DFT results

compound  symmetry  theory  mean bond length at the Br site for 3-fold coordination [Å]
Sn₄AsBr₅  No. 12  HSE06 hybrid DFT  3.015
In2IBr  C2/m  DFT (PBEsol)  3.009
InLi₂RbBrCl₅  No. 1  r2SCAN meta-GGA  2.745